Computed values

At the r²SCAN level, Fe3Ir2 (space group #12) shows a C46 of 2.9 GPa.